Computed values

* monoclinic Au2 Bi2 Ga1 [C2/m, No. 12]: r2SCAN meta-GGA unscreened Drude plasma energy 5.15 eV, minimum Drude plasma frequency over polarization directions 4.31 eV, lowest plasmon excitation energy 11.98 eV, −ε1/ε2 at 633 nm 0.64, solar absorptance at zero transmittance 26 %, luminous transmittance T_lum for a 10 nm thin film 15 %
* orthorhombic C1 Ni2 Si1 Y2 [Immm, No. 71]: r2SCAN meta-GGA stiffness coefficient c44 19.3 GPa, stiffness coefficient c55 35.9 GPa, stiffness coefficient c66 64.7 GPa
* Cs3Li2ScBr8 [P-3m1]: r2SCAN+rVV10 shifted to the HSE06 gap index of refraction at 589 nm for light polarized perpendicular to the c-axis 1.77, refractive index nc at 589 nm 1.79
* orthorhombic Bi1 Rh1 Sr1 [Pnma, No. 62]: r2SCAN+rVV10 N(EF) with SOC 0.58 per eV per atom